clean GaSb(110), reaction Si2H6(g) → SiH3* + SiH3* (dissociative adsorption; SiH3 goes to the Sb atom and SiH3 to the Ga atom) at two bonded surface atoms (bare Ga and bare Sb), 1.58 nm² cell
functional: r2SCAN+rVV10
Bader partial charge of the reacting antimony atom at the transition state: -0.35 e
Bader partial charge of the reacting gallium atom at the transition state: 0.47 e

clean (110) surface of AlSb, reaction GaCl3(g) → GaCl2* + Cl* (dissociative adsorption; GaCl2 goes to the Sb atom and Cl to the Al atom) at two bonded surface atoms (bare Al and bare Sb), surface supercell of 1.61 nm²
functional: r2SCAN+rVV10
remark: the saddle may be that of another motion
Bader partial charge of the reacting antimony atom at the transition state: -1.15 e
Bader partial charge of the reacting aluminum atom at the transition state: 2.00 e
Bader partial charge of the reacting gallium atom at the transition state: 0.97 e
Bader partial charge of the reacting chlorine atom at the transition state: -0.85 e